Calculated properties

Nb2RuPt (P4/mmm), (110) surface, 6.0 Å film; r2SCAN meta-GGA; surface energy 2.43 J m⁻²
wurtzite MgO (P63mc), (11-20) surface, 6.6 Å film; rigid-ion Morse (force field); surface energy 1.28 J m⁻²; vs measured: MgO (phase not stated): surface energy 1.2 J/m² (single crystal, effective cleavage initiation energy, approximate mean, precracked and tested at 77 K, double-cantilever beam cleavage)
Li3Cl2I (I4/mmm), (110) surface, 13.7 Å film; r2SCAN meta-GGA; surface energy 0.03 J m⁻²
PdNiSi2 (Pmn21), (100) surface, 5.1 Å film; DFT-LDA (remark: doubtful: it includes the strain energy of another functional's geometry); surface energy 1.94 J m⁻²
hcp copper, (10-10) surface, 13.1 Å film; DFT (PBE) (remark: doubtful: it includes the strain energy of another functional's geometry); surface energy 1.77 J m⁻²; vs measured: Cu (Fm-3m): mean surface energy 1.78 J/m²
potassium hexachloromolybdate(IV) (K2MoCl6) (Fm-3m), (111) surface, 5.6 Å film; PET-OMat-S (machine-learned potential); surface energy 0.04 J m⁻²
TiTaSi4 (C2/m), (110) surface, 10.2 Å film; r2SCAN meta-GGA (remark: doubtful: it includes the strain energy of another functional's geometry); surface energy 1.77 J m⁻²
Ru3Ga (P63/mmc), (0001) surface, 4.3 Å film; DFT (PBE) (remark: doubtful: it includes the strain energy of another functional's geometry); surface energy 1.54 J m⁻²
lithium scandium oxide (LiScO2) (P4_12_12), (001) surface, 6.6 Å film; rSCAN (remark: doubtful: it includes the strain energy of another functional's geometry); surface energy 1.35 J m⁻²
CoFe (Cmmm), (010) surface, 16.0 Å film; DFT (PBEsol); surface energy 2.65 J m⁻²
α-diplatinum silicide, (100) surface, 9.9 Å film; DFT (PBEsol) (remark: doubtful: it includes the strain energy of another functional's geometry); surface energy 1.98 J m⁻²
tantalum monoarsenide (TaAs) (P-6m2), (11-20) surface, 8.4 Å film; DFT (PBEsol); surface energy 2.24 J m⁻²
B2 AgY, (110) surface, 10.1 Å film; DFT (PBEsol); surface energy 1.12 J m⁻²
fcc nickel, (001) surface, 6.9 Å film; DFT (PBEsol); surface energy 2.67 J m⁻²; vs measured: Ni (Fm-3m): mean surface energy 2.28 J/m² (solid-vapor surface)
ordered Sn0.5Ge0.5 (C2/m), (100) surface, 10.7 Å film; DFT (PBEsol); surface energy 0.56 J m⁻²
CaNiGeH (P4/nmm), (100) surface, 5.9 Å film; DFT (PBE) (remark: doubtful: it includes the strain energy of another functional's geometry); surface energy 0.99 J m⁻²
Al2PAs (P3m1), (11-20) surface, 7.9 Å film; PET-MAD-S 1.6 (machine-learned potential); surface energy 0.81 J m⁻²
ilmenite magnesium metastannate, (11-20) surface, 10.5 Å film; MACE-MPA-0+D3(BJ) (machine-learned potential); surface energy 1.84 J m⁻²
TaPO5 (P4/nmm), (100) surface, 16.2 Å film; vdW-DF-cx (remark: doubtful: it includes the strain energy of another functional's geometry); surface energy 1.55 J m⁻²
LiYGa4 (P-6m2), (11-20) surface, 8.7 Å film; DFT (PBEsol) (remark: doubtful: it includes the strain energy of another functional's geometry); surface energy 1.27 J m⁻²
WC-type niobium(III) nitride, (11-20) surface, 5.9 Å film; DFT-LDA (remark: doubtful: it includes the strain energy of another functional's geometry); surface energy 3.27 J m⁻²
α-aluminium, (001) surface, 4.0 Å film; DFT (PBEsol); surface energy 1.17 J m⁻²; vs measured: Al (Fm-3m): mean surface energy 0.98 J/m² (solid-vapor surface)
Cu3Sn (P6_3/mmc), (0001) surface, 4.2 Å film; BLYP (remark: doubtful: it includes the strain energy of another functional's geometry); surface energy 0.29 J m⁻²
chalcopyrite CGSe, (110) surface, 7.9 Å film; DFT-LDA (remark: doubtful: it includes the strain energy of another functional's geometry); surface energy 0.64 J m⁻²